crystal; space group; case; method; remark; result
Ni2Si; Pnma; Ta migration by the vacancy mechanism, on Ni's site, paired with a vacancy of Ni, axes b < a < c; r2SCAN meta-GGA; -; "Bader charge of Ta in the lowest-energy configuration 1.26 e; μ(Ta) in the lowest-energy state 0 μ_B; ΔV_rel (ground state) 4.8 Å³; d_min(Ta-Si) in the lowest-energy configuration 2.54 Å; d_min(Ta-Ni) in the lowest-energy configuration 2.60 Å"
MoN; Pnma; Ta on Mo's site; r2SCAN meta-GGA; -; "Ta Bader charge 2.03 e; local magnetic moment on Ta 0 μ_B; Ω_rel 1.7 Å³; nearest Ta–N separation 2.15 Å; nearest Ta–Mo separation 2.66 Å"
bare alpha-Al2O3 (0001); -; Ta atom (bonded to 5 F, and to 3 O of the surface) of intact adsorbed TaF5, 0.73 nm⁻² coverage; r2SCAN on r2SCAN+rVV10 geometries; less sure, as electrons probably drifted into a level that the hole pulls down; "final-state partial charge on Ta from Bader analysis, including the charge of the core hole 2.94 e; number of electrons gained by the adsorbate on core-hole formation from Bader analysis, which overestimates the charge transfer 0.64"
bare, distorted (100) surface of cubic TaN; -; "surface Ta atom (bonded to 5 N, and to Cl of the adsorbate; 0.5 Å below the adsorbate-free surface's top heavy atom; one of 3 alike) beside reacted GaCl3 (split into Cl2Ga (on Ta) and Cl (on Ta)), 0.65 nm⁻² coverage"; r2SCAN on r2SCAN+rVV10 geometries; "the thin slab distorts; the surface is metastable, as it has a lower form; other products may be lower"; "Ta Bader charge (ground state) 2.00 e; final-state partial charge on Ta from Bader analysis, including the charge of the core hole 1.49 e; difference between the highest and lowest initial-state Ta 4f7/2 shifts of like atoms 0.11 eV"
clean Ta(110); -; "surface Ta atom (bonded to 10 Ta, and to 2 N of the adsorbate; 0.1 Å below the adsorbate-free surface's top heavy atom; one of 2 alike) beside reacted N2O (split into N2 (on Ta) and O (on Ta)), 0.81 nm⁻² coverage"; r2SCAN on r2SCAN+rVV10 geometries; other products may be lower; "Ta Bader charge (ground state) 0.50 e; final-state partial charge on Ta from Bader analysis, including the charge of the core hole -0.18 e"
Ta atom inserted into amorphous TiB2; -; initially placed in the largest voids and relaxed, averaged over sites; r2SCAN meta-GGA; a learned potential made the glass; "QTAIM charge of Ta at the equilibrium position 1.20 e; Bader atomic volume of Ta in the relaxed resting position 13.7 Å³; atomic magnetic moment of Ta at a local energy minimum 0 μ_B; nearest-neighbour distance from Ta at its equilibrium position 2.26 Å"
MoSi2 (moly disilicide); I4/mmm, no. 139; cleavage through a sheet of Ta on Mo sites in the (001) plane, C11b structure with 2.44 Ta atoms per nm² (equivalently 1 per 4 2D primitive cells), neutral cell, separation between planes 1.33 Å apart, both faces terminated by Si, relaxed fracture surface with Ta on it; r2SCAN meta-GGA; -; "Ta Bader charge 0.93 e; nearest Ta–Si separation 2.572 Å; signed perpendicular distance Δz of Ta above the outermost atom of the host -1.00 Å"
ordered Hf0.5Zr0.5O2; Pc, no. 7; Ta-H pair (Ta_{Hf}–H_{i}), polar orthorhombic phase, Hf and Zr in alternate (001) planes, charge -2, atom: Ta with 1 H at 1.79 Å and 6 O at 2.07 to 2.27 Å, part of the defect; r2SCAN meta-GGA; -; net Bader charge on Ta in the ground state 2.17 e
surface-hydroxylated bixbyite-structured In2O3(111) bearing 3.4 bridge-bonded OH per nm²; -; "Ta atom (in C8H24N4Ta; bonded to 4 N, and to O of the surface) of the adsorbed product of the step O-H* + Ta(NMe2)5 → O-Ta(NMe2)4* + HNMe2, 0.56 nm⁻² coverage"; r2SCAN on r2SCAN+rVV10 geometries; the product may have lower forms; "Ta Bader charge (ground state) 2.60 e; final-state partial charge on Ta from Bader analysis, including the charge of the core hole 2.36 e; number of electrons gained by the adsorbate on core-hole formation from Bader analysis, which overestimates the charge transfer 0.35"
clean (10-10) surface of AlN; -; Ta atom (bonded to 5 Cl, and to 2 N of the surface) of intact adsorbed TaCl5, 1.08 nm⁻² coverage; r2SCAN on r2SCAN+rVV10 geometries; "partly dissociated, with a bond stretched by over 18%; at best metastable, as a reacted form is lower"; Ta Bader charge (ground state) 2.49 e